| Formula | Symmetry | System | Functional | Remark | top zone-centre optical mode [cm⁻¹] |
|---|---|---|---|---|---|
| Cd2ZnTe3 | P3m1 | +0.5% biaxial strain in the (0001) plane | HSE | without LO-TO splitting | 177 |
| Y2NiSi | Amm2 | cell parameters taken from Y2IrSi | HSE | without LO-TO splitting | 293 |
| La4N2O3 | C2/m | - | GGA-PBEsol | without LO-TO splitting | 569 |
| HfRhPtMg | I-4m2 | - | PET-OMat-S (machine-learned potential) | without LO-TO splitting | 297 |